At the r2SCAN+rVV10 level, orthorhombic bismuth(III) selenide (Fddd, #70) shows a ρ of 7.08 g/cm^3, an E_compound − E_competing phases of 26 meV/atom and an E_coh per atom of 3.05 eV/atom. Experimentally, Bi2Se3 (R-3m) has a density of 7.7 g/cm³ (293 K) and a cohesive energy of 2.62 eV per atom (heats of formation). According to DFT-r2SCAN, rhombohedral ClN₃Na₂ (R3̄m, #166) has a ρ of 1.98 g/cm^3, an E_compound − E_competing phases of 11 meV/atom and an E_coh per atom of 3.74 eV/atom. At the DFT (LDA) level, LaGeSi (P-6m2) shows a ρ of 6.14 g/cm^3 and a Fermi-level density of states of 0.80 per eV per atom. According to r2SCAN+rVV10, monoclinic BiLi₃S₃ (P2₁/m, #11) has a ρ of 3.91 g/cm^3, an E_compound − E_competing phases of 43 meV/atom and an E_coh per atom of 3.48 eV/atom. According to DFT-r2SCAN, CaCo2PtO6 (C2/m) has a ρ of 6.30 g/cm^3, an E_compound − E_competing phases of 12 meV/atom and an E_coh per atom of 4.98 eV/atom. At the DFT-r2SCAN level, hexagonal NaPZn (P6₃/mmc, #194) shows a ρ of 3.32 g/cm^3 and an E_coh per atom of 2.53 eV/atom. According to DFT-r2SCAN, monoclinic Ni₃PS₄ (C2, #5) has a ρ of 4.35 g/cm^3, an E_compound − E_competing phases of 163 meV/atom, an E_coh per atom of 3.95 eV/atom and a Fermi-level density of states of 0.30 per eV per atom. At the DFT-r2SCAN level, hexagonal CuSb₃Zr₅ (P6₃/mcm, #193) shows a ρ of 7.86 g/cm^3, an E_coh per atom of 5.22 eV/atom and a Fermi-level density of states of 0.477 per eV per atom. According to r2SCAN+rVV10, tetragonal N₂SbTh₂ (I4/mmm, #139) has a ρ of 9.07 g/cm^3, an E_coh per atom of 6.79 eV/atom and a Fermi-level density of states of 0.18 per eV per atom. As measured, it has a density of 9.17 g/cm³ ((Na0.25Bi0.75)2O2Cl type, X-ray density). At the DFT-r2SCAN level, tetragonal AlIn₂Lu (P4/mmm, #123) shows a ρ of 8.23 g/cm^3, an E_coh per atom of 3.55 eV/atom and a Fermi-level density of states of 0.451 per eV per atom. According to r2SCAN+rVV10, K3Cu3Sb2 (R-3m) has a ρ of 4.19 g/cm^3, an E_compound − E_competing phases of 84 meV/atom and an E_coh per atom of 2.86 eV/atom. According to DFT-PBEsol, orthorhombic BiKO₆Ti₂ (Pmc2₁, #26) has a ρ of 6.01 g/cm^3. As measured, K0.5Bi0.5TiO3 (alloy, tetragonal, P4mm) has a density of 5.77 g/cm³ (ceramic, 298 K, X-ray density, powder XRD Rietveld). According to r2SCAN+rVV10, tetragonal N₂SrZr (P4/nmm, #129) has a ρ of 5.09 g/cm^3 and an E_coh per atom of 6.00 eV/atom. According to r2SCAN+rVV10, tetragonal AsCuPSc (P4/nmm, #129) has a ρ of 5.63 g/cm^3, an E_compound − E_competing phases of 13 meV/atom, an E_coh per atom of 4.61 eV/atom and a Fermi-level density of states of 0.17 per eV per atom. According to r2SCAN+rVV10, hexagonal NbPbS₂ (P6₃/mmc, #194) has a ρ of 6.97 g/cm^3, an E_compound − E_competing phases of -32 meV/atom, an E_coh per atom of 5.07 eV/atom and a Fermi-level density of states of 0.27 per eV per atom. According to DFT-r2SCAN, rhombohedral O₅Sr₄ (R3̄m, #166) has a ρ of 4.13 g/cm^3, an E_compound − E_competing phases of 1547 meV/atom and an E_coh per atom of 3.51 eV/atom. At the DFT-r2SCAN level, ThV2Al20 (Fd-3m) shows a ρ of 3.84 g/cm^3, an E_compound − E_competing phases of -30 meV/atom, an E_coh per atom of 4.01 eV/atom and a Fermi-level density of states of 0.34 per eV per atom. According to r2SCAN+rVV10, KBrCl2 (Pbca) has a ρ of 2.71 g/cm^3 and an E_coh per atom of 2.52 eV/atom. According to r2SCAN+rVV10, rhombohedral CeLi₄Sn₂ (R3̄m, #166) has a ρ of 4.34 g/cm^3, an E_compound − E_competing phases of 29 meV/atom, an E_coh per atom of 3.05 eV/atom and a Fermi-level density of states of 0.42 per eV per atom. According to DFT-r2SCAN, hexagonal barium carbonate (P6₃mc, #186) has a ρ of 4.33 g/cm^3, an E_compound − E_competing phases of 17 meV/atom and an E_coh per atom of 6.07 eV/atom. Experiment gives BaCO3 (Pnma) a density of 4.3 g/cm³ (synthetic). According to DFT-r2SCAN, orthorhombic CaCs₂O₄Si (Cmc2₁, #36) has a ρ of 4.00 g/cm^3 and an E_coh per atom of 5.08 eV/atom. According to r2SCAN+rVV10, NaLiS (P4/nmm) has a ρ of 2.00 g/cm^3, an E_compound − E_competing phases of -16 meV/atom and an E_coh per atom of 3.35 eV/atom. According to DFT-r2SCAN, monoclinic Na₂O₆SbTa (P2₁/m, #11) has a ρ of 6.42 g/cm^3, an E_compound − E_competing phases of 14 meV/atom and an E_coh per atom of 5.30 eV/atom. At the r2SCAN+rVV10 level, trigonal Be₂F₅K (P321, #150) shows a ρ of 2.53 g/cm^3, an E_compound − E_competing phases of 5 meV/atom and an E_coh per atom of 5.09 eV/atom.